{"compound": "unsupported (011) nanosheet comprising 8 cationic layers of orthorhombic Pca21-HfO2", "system": "polarization along c, NH substituted for O on both surfaces, 1 per surface per 37 Å² cell", "method": "HSE06 on r²SCAN+rVV10 geometries", "remark": "this method missed its lab check; it may have no barrier to the lower form; sensitive to the arrangement of H; only metastable; the k-mesh can miss a band edge", "bulk-based ionization potential (IP) of the positive polar face [eV]": 6.19, "ionisation energy from the bulk band edge (polarisation's negative face) [eV]": 7.56}
{"compound": "a free-standing (001) film of 8 cation layers cut from polar orthorhombic (Pca21) Hf0.5Zr0.5O2", "system": "polar axis c, Hf and Zr in alternate planes, bare, faces named by its polarization as cut", "method": "HSE06 on r²SCAN+rVV10 geometries", "remark": "not checked against measurements; the film left that phase as it relaxed, and what it became depends on the search; the k-mesh can miss a band edge", "ionisation energy of the positively polarised face [eV]": 8.06, "IP (P⁻ surface) [eV]": 8.22, "E_vac − E_CBM at the positive polar face [eV]": 2.73, "electron affinity of the negative polar surface [eV]": 2.89, "computed band gap (counting any surface states) [eV]": 5.3}
{"compound": "slab model of the tetragonal ZrO2 (112) surface (P42/nmc, free-standing, 8 cation layers)", "system": "hkl in the 3.6 × 3.6 × 5.2 Å cell setting, O → 2 F substitution at a coverage of 2 per 37 Å² on each surface", "method": "one-shot HSE06 on r²SCAN+rVV10 orbitals and geometries", "remark": "this method missed its lab check; the k-mesh can miss a band edge", "IP (bulk VBM, average of both sides) [eV]": 10.17}